First-principles data

Crystal & Case & Theory & Distance from the Mo solute to the nearest Si atom [Å] & Distance from the Mo solute to the nearest Ti atom [Å] & q$_{Bader}$ of the Mo solute [e] & V$_{Voronoi}$ of the Mo solute [Å3] \\
\hline
TiSi$_{2}$ (Strukturbericht C54), (131) twin boundary, Mo on Ti site & most favourable site, one solute atom every 0.73 nm², a-shortest, c-longest axis setting & DFT (r2SCAN) & 2.54 & 3.16 & 0.23 & 14.0 \\